1. Ba7PbCl16 in Fm-3m, window: 120 400: DFT (PBEsol) dominant Raman peak position (120–400 cm⁻¹ window) 165 1/cm, Raman scattering efficiency of the strongest peak in the 120–400 cm⁻¹ range 281.5 10⁻⁹ per cm and steradian, differential Raman cross-section per unit volume summed over all non-LO lines between 120 and 400 cm⁻¹ 308.4 10⁻⁹ per cm and steradian, area of the most intense Raman band in the 120–400 cm⁻¹ range as a percentage of the full-spectrum area 88 %, highest Γ-point phonon frequency without LO–TO splitting 192 1/cm
2. KOCN (potassium isocyanate) in R3m, window: 120 400: DFT-LDA dominant Raman peak position (120–400 cm⁻¹ window) 136 1/cm, Raman scattering efficiency of the strongest peak in the 120–400 cm⁻¹ range 217.2 10⁻⁹ per cm and steradian, differential Raman cross-section per unit volume summed over all non-LO lines between 120 and 400 cm⁻¹ 248.1 10⁻⁹ per cm and steradian, Raman peak area ratio A(strongest, 120–400 cm⁻¹)/A(total above 50 cm⁻¹) for non-LO modes 70 %, highest Γ-point phonon frequency without LO–TO splitting 2239 1/cm
3. SrGa2Br5F in P212121, window: 120 400: r2SCAN meta-GGA dominant Raman peak position (120–400 cm⁻¹ window) 182 1/cm, Raman scattering efficiency of the strongest peak in the 120–400 cm⁻¹ range 200.6 10⁻⁹ per cm and steradian, differential Raman cross-section per unit volume summed over all non-LO lines between 120 and 400 cm⁻¹ 540.5 10⁻⁹ per cm and steradian, area of the most intense Raman band in the 120–400 cm⁻¹ range as a percentage of the full-spectrum area 19 %, highest Γ-point phonon frequency without LO–TO splitting 496 1/cm
4. K2Ti4O9 (potassium tetratitanate) in C2/m, window: 120 400: r2SCAN meta-GGA dominant Raman peak position (120–400 cm⁻¹ window) 293 1/cm, Raman scattering efficiency of the strongest peak in the 120–400 cm⁻¹ range 170.4 10⁻⁹ per cm and steradian, differential Raman cross-section per unit volume summed over all non-LO lines between 120 and 400 cm⁻¹ 752.4 10⁻⁹ per cm and steradian, area of the most intense Raman band in the 120–400 cm⁻¹ range as a percentage of the full-spectrum area 10 %, highest Γ-point phonon frequency without LO–TO splitting 923 1/cm
5. LiPaO3 in R3c, window: 120 400: DFT (PBEsol) dominant Raman peak position (120–400 cm⁻¹ window) 307 1/cm, Raman scattering efficiency of the strongest peak in the 120–400 cm⁻¹ range 254.1 10⁻⁹ per cm and steradian, differential Raman cross-section per unit volume summed over all non-LO lines between 120 and 400 cm⁻¹ 295.7 10⁻⁹ per cm and steradian, area of the most intense Raman band in the 120–400 cm⁻¹ range as a percentage of the full-spectrum area 47 %, highest Γ-point phonon frequency without LO–TO splitting 746 1/cm
6. Hg2S3O10 in P2/c, window: 120 400: r2SCAN meta-GGA dominant Raman peak position (120–400 cm⁻¹ window) 341 1/cm, Raman scattering efficiency of the strongest peak in the 120–400 cm⁻¹ range 55.7 10⁻⁹ per cm and steradian, differential Raman cross-section per unit volume summed over all non-LO lines between 120 and 400 cm⁻¹ 176.8 10⁻⁹ per cm and steradian, area of the most intense Raman band in the 120–400 cm⁻¹ range as a percentage of the full-spectrum area 7 %, highest Γ-point phonon frequency without LO–TO splitting 1438 1/cm
7. AcOCl (actinium oxychloride) in P4/nmm, window: 120 400: DFT (PBEsol) dominant Raman peak position (120–400 cm⁻¹ window) 322 1/cm, Raman scattering efficiency of the strongest peak in the 120–400 cm⁻¹ range 76.4 10⁻⁹ per cm and steradian, differential Raman cross-section per unit volume summed over all non-LO lines between 120 and 400 cm⁻¹ 186.6 10⁻⁹ per cm and steradian, Raman peak area ratio A(strongest, 120–400 cm⁻¹)/A(total above 50 cm⁻¹) for non-LO modes 24 %, highest Γ-point phonon frequency without LO–TO splitting 444 1/cm
8. Cs4(N3)3Br in Im-3, window: 120 400: DFT (PBEsol) dominant Raman peak position (120–400 cm⁻¹ window) 122 1/cm, Raman scattering efficiency of the strongest peak in the 120–400 cm⁻¹ range 1349.6 10⁻⁹ per cm and steradian, differential Raman cross-section per unit volume summed over all non-LO lines between 120 and 400 cm⁻¹ 1408.8 10⁻⁹ per cm and steradian, area of the most intense Raman band in the 120–400 cm⁻¹ range as a percentage of the full-spectrum area 91 %, highest Γ-point phonon frequency without LO–TO splitting 2085 1/cm
9. rhombohedral potassium iodate: r2SCAN meta-GGA (remark: with a line 88% as strong at 288 cm⁻¹) dominant Raman peak position (120–400 cm⁻¹ window) 161 1/cm
10. ordered CaZr0.5Ti0.5O3 in R3: r2SCAN meta-GGA (remark: with a line 88% as strong at 315 cm⁻¹) dominant Raman peak position (120–400 cm⁻¹ window) 239 1/cm
11. CsBa2HfS4Cl in I4/mcm: r2SCAN+rVV10 (remark: with a line 97% as strong at 141 cm⁻¹) dominant Raman peak position (120–400 cm⁻¹ window) 194 1/cm
12. BaGa2Br5Cl in P212121, window: 120 400: r2SCAN+rVV10 dominant Raman peak position (120–400 cm⁻¹ window) 176 1/cm, Raman scattering efficiency of the strongest peak in the 120–400 cm⁻¹ range 441.1 10⁻⁹ per cm and steradian, differential Raman cross-section per unit volume summed over all non-LO lines between 120 and 400 cm⁻¹ 906.3 10⁻⁹ per cm and steradian, area of the most intense Raman band in the 120–400 cm⁻¹ range as a percentage of the full-spectrum area 34 %, highest Γ-point phonon frequency without LO–TO splitting 328 1/cm
13. CsPO2Se in P-1: r2SCAN+rVV10 (remark: with a line 81% as strong at 149 cm⁻¹) dominant Raman peak position (120–400 cm⁻¹ window) 355 1/cm
14. Rb3Ta3O6(BO3)2 in P-62m: r2SCAN meta-GGA (remark: with a line 83% as strong at 164 cm⁻¹) dominant Raman peak position (120–400 cm⁻¹ window) 282 1/cm
15. CsTaO3 in Fd-3m: r2SCAN meta-GGA (remark: with a line 96% as strong at 342 cm⁻¹) dominant Raman peak position (120–400 cm⁻¹ window) 368 1/cm
16. Rb4(N3)3I in P4/mbm: r2SCAN+rVV10 (remark: with a line 92% as strong at 171 cm⁻¹) dominant Raman peak position (120–400 cm⁻¹ window) 149 1/cm
17. CsNbO3 (cesium metaniobate) in C2/m: r2SCAN meta-GGA (remark: with a line 94% as strong at 209 cm⁻¹) dominant Raman peak position (120–400 cm⁻¹ window) 397 1/cm
18. tetragonal LaOF in P4/nmm: r2SCAN meta-GGA (remark: with a line 94% as strong at 164 cm⁻¹) dominant Raman peak position (120–400 cm⁻¹ window) 350 1/cm
19. Sb3AsO6 in P-1, window: 120 400: r2SCAN+rVV10 dominant Raman peak position (120–400 cm⁻¹ window) 337 1/cm, Raman scattering efficiency of the strongest peak in the 120–400 cm⁻¹ range 787.6 10⁻⁹ per cm and steradian, differential Raman cross-section per unit volume summed over all non-LO lines between 120 and 400 cm⁻¹ 1475.9 10⁻⁹ per cm and steradian, area of the most intense Raman band in the 120–400 cm⁻¹ range as a percentage of the full-spectrum area 30 %, highest Γ-point phonon frequency without LO–TO splitting 841 1/cm
20. Cs4PbF6 in R-3c, window: 120 400: DFT (PBEsol) dominant Raman peak position (120–400 cm⁻¹ window) 317 1/cm, Raman scattering efficiency of the strongest peak in the 120–400 cm⁻¹ range 20.7 10⁻⁹ per cm and steradian, differential Raman cross-section per unit volume summed over all non-LO lines between 120 and 400 cm⁻¹ 40.5 10⁻⁹ per cm and steradian, area of the most intense Raman band in the 120–400 cm⁻¹ range as a percentage of the full-spectrum area 31 %, highest Γ-point phonon frequency without LO–TO splitting 317 1/cm
21. KNbO3 (potassium metaniobate) in R3: r2SCAN meta-GGA (remark: with a line 82% as strong at 135 cm⁻¹) dominant Raman peak position (120–400 cm⁻¹ window) 127 1/cm
22. ordered Cs0.5Rb0.5N3 in P4/nbm: r2SCAN meta-GGA (remark: with a line 96% as strong at 153 cm⁻¹) dominant Raman peak position (120–400 cm⁻¹ window) 124 1/cm
23. HgReO4 in P-1, window: 120 400: r2SCAN meta-GGA dominant Raman peak position (120–400 cm⁻¹ window) 150 1/cm, Raman scattering efficiency of the strongest peak in the 120–400 cm⁻¹ range 399.7 10⁻⁹ per cm and steradian, differential Raman cross-section per unit volume summed over all non-LO lines between 120 and 400 cm⁻¹ 866.4 10⁻⁹ per cm and steradian, Raman peak area ratio A(strongest, 120–400 cm⁻¹)/A(total above 50 cm⁻¹) for non-LO modes 15 %, highest Γ-point phonon frequency without LO–TO splitting 1003 1/cm
24. Ca2PbCl6 in P-31m, window: 120 400: DFT (PBEsol) dominant Raman peak position (120–400 cm⁻¹ window) 181 1/cm, Raman scattering efficiency of the strongest peak in the 120–400 cm⁻¹ range 148.5 10⁻⁹ per cm and steradian, differential Raman cross-section per unit volume summed over all non-LO lines between 120 and 400 cm⁻¹ 289.9 10⁻⁹ per cm and steradian, area of the most intense Raman band in the 120–400 cm⁻¹ range as a percentage of the full-spectrum area 51 %, highest Γ-point phonon frequency without LO–TO splitting 237 1/cm